First-principles data

- intermetallic CoNiCuAl (F-43m): PBEsol+DMFT largest long-lived d-shell local moment in the paramagnetic state 0.338 μB, largest instantaneous d-shell magnetic moment 1.397 μB
- Zn5S3Te2 (R3m): rVV10 calculated electronic gap between occupied and empty levels 0.043 eV
- Hf2VTe6 (hafnium vanadium telluride) (P-1), Cr(V) center, site fraction 1/4: DFT-HSE06 density of states within about 0.4 eV of the Fermi energy 0.223 states/eV per atom, spin polarization near EF 15.42 %, total magnetic moment per cell 8.043 μB, maximum spin magnetic moment on a single atom 3.410 μB
- Mg5CrSi6O18 (Imm2), close pair: DFT-PBEsol calculated electronic gap between occupied and empty levels 0.506 eV
- HfTi4C5 (I4/m), neutral C vacancy (next to 1 Hf and 5 Ti), 40-atom cell: DFT-r2SCAN density of states within about 0.4 eV of the Fermi energy 0.173 states/eV per atom
- intermetallic Hf3RuPd2 (P4/mmm): DFT-PBEsol stiffness matrix element C33 243.4 GPa, stiffness matrix element C44 56.31 GPa, VRH Poisson's ratio 0.369, longitudinal wave velocity of the polycrystalline aggregate 4.264 km s⁻¹, S-wave velocity of the polycrystalline material 1.945 km s⁻¹, ΘD (elastic) 252.3 K
- intermetallic TiRuAl2 (F-43m), Ru(Al)^{0} center (next to 4 Al and 4 Ru), vs. pure elements, 32 atoms/cell: DFT-HSE06 (remark: doubtful: it includes the strain energy of another functional's geometry) ΔEf 2.11 eV
- 4H-zinc monosulfide (P63mc), W(Zn) center (site 1 of 2), site fraction 1/16: DFT-HSE06 substitution energy E_sub 4.86 eV
- Na2Ba2UO2S4 (P-1), P(O) center, site fraction 1/6: vdW-DF2 (remark: doubtful: it includes the strain energy of another functional's geometry) substitution energy E_sub 5.87 eV
- SnSi3 (tin silicide) (Pm), Bi(Sn) center (site 3 of 3), site fraction 1/6: r²SCAN+SOC density of states within about 0.4 eV of the Fermi energy 0.193 states/eV per atom
- intermetallic LaScPd2 (P4/mmm), Pd(Sc)^{0} center, simulation box of 32 atoms: optPBE-vdW density of states within about 0.4 eV of the Fermi energy 0.806 states/eV per atom
- Bi4Sb2SeTe8, Se(Sb)^{0} center in a sheet, vs. pure elements, 30 atoms/cell: MS1 (remark: doubtful: it includes the strain energy of another functional's geometry) ΔEf 1.09 eV
- intermetallic Zr2Al3 (Fdd2), Ti(Zr) center, site fraction 1/12: DFT-PBEsol density of states within about 0.4 eV of the Fermi energy 0.595 states/eV per atom
- Hf2TiTe6 (hafnium titanium telluride) (P-3m1), V(Te)^{0} center (site 2 of 3), vs. pure elements, 36 atoms/cell: SCAN (remark: doubtful: it includes the strain energy of another functional's geometry) ΔEf 2.30 eV
- (100)-oriented Zn5SeTe4 surface (I-4m2), d_slab = 6.4 Å: DFT-HSE06 average distance from each atom to its closest neighbor 2.559 angstrom, slab thickness between the outermost nuclei 4.691 angstrom, minimum interatomic distance 2.427 angstrom
- RaO (P63/mmc), (11-20) surface, 15.5 Å film: DFT-HSE06 E_vac − E_CBM 0.81 eV
- intermetallic Sr4Zn (I4/mmm), Ga(Zn) center, site fraction 1/5: DFT-r2SCAN unit cell dimension a 4.034 angstrom, lattice parameter c 27.42 angstrom, average distance from the dopant site to its 8 nearest neighbors 3.379 angstrom, relative variation of the volume per atom -0.045 %
- intermetallic Au2Sn3 (R-3c): HISS calculated band gap 0.00 eV
- Ti3AlC (titanium aluminum carbide) (Cmcm): DFT-HSE06 density of states within about 0.4 eV of the Fermi energy 0.468 states/eV per atom
- (100)-oriented stannite CuZn2InS4 surface, d_slab = 8.1 Å: HISS valence band maximum below the vacuum level 6.07 eV
- Sc2As (scandium arsenide) (P4/nmm): HISS+SOC density of states within about 0.2 eV of the Fermi energy 0.596 states/eV per atom
- InGa7P5As3 (Cm), In(As)^{0} center (site 2 of 3), vs. pure elements, 32 atoms/cell: DFT (LDA) (remark: doubtful: it includes the strain energy of another functional's geometry) ΔEf 1.97 eV
- (010)-oriented Cd2ZnS2Te surface (Imm2), d_slab = 6.3 Å: DFT-PBEsol valence band maximum below the vacuum level 5.09 eV
- intermetallic TaNb2Mn3 (P4/mmm): DFT-PBEsol density of states within about 0.4 eV of the Fermi energy 0.467 states/eV per atom
- LaYSc2O6 (lanthanum yttrium scandium oxide) (Pmn21): DFT-HSE06 calculated band gap 6.12 eV
- FeSi2 (Cmce): DFT-HSE06 heat of formation -0.08 eV atom⁻¹ [lab value: formation enthalpy = -81.17 kJ/mol]
- D022 NbPd3 (I4/mmm), V substituting for Nb, 1 in 9: DFT-PBEsol density of states within about 0.4 eV of the Fermi energy 0.536 states/eV per atom, spin polarization near EF 8.67 %, total magnetic moment per cell 1.076 μB, maximum spin magnetic moment on a single atom 1.124 μB
- BaSrMg4 (F-43m): HSE12s+SOC density of states within about 0.4 eV of the Fermi energy 0.739 states/eV per atom
- (11-20)-oriented intermetallic Rh3Cu surface (P-6m2), d_slab = 8.0 Å: HSE12 density of states within about 0.2 eV of the Fermi energy 0.726 states/eV per atom
- Hf3CuZn8 (Cm), neutral Zn vacancy (site 2 of 4), 36-atom cell, from the pure elements: DFT-HSE06 (remark: doubtful: it includes the strain energy of another functional's geometry) ΔEf 1.72 eV
- intermetallic Ca2AgCu3Sn4 (C222), Zr(Ca) center, site fraction 1/6: vdW-DF (remark: doubtful: it includes the strain energy of another functional's geometry) substitution energy E_sub 1.79 eV
- Zr2TiS6 (zirconium titanium sulfide) (P-3m1), V(S)^{0} center (site 2 of 3), vs. pure elements, 36 atoms/cell: SevenNet-0+D3(BJ) (machine-learned potential) ΔEf 2.80 eV